Calculated properties

cubic dimagnesium germanide, external pressure of 3 GPa
functional: GLLB-SC
harmonic mean of the directional hole effective masses: 0.225 m0
observed: Mg2Ge (CaF2 type, Fm-3m) at ambient pressure: hole mass = 0.31 m_e (two degenerate upper valence bands, single value)

TaVMoO8 (Cm), (100)-plane biaxial strain: -1.5%
functional: GGA-PBEsol
harmonic mean of the directional hole effective masses: 2.210 m0
energy relative to the unstrained structure: 5.614 meV atom⁻¹
average in-plane stress (tensile positive): -4.375 GPa